Compound	Case	Functional	Remark	Adsorption energy (negative if bound) [eV]
acetone adsorbed on amorphous SiO2 with 4.1 Si-CH3 per nm²	undissociated, 0.69 molecules/nm²	HSE06-D3//r2SCAN+rVV10	not checked against measurements; one small patch, and a learned potential made the glass; at best metastable, as a reacted form is lower in r2SCAN+rVV10	-0.55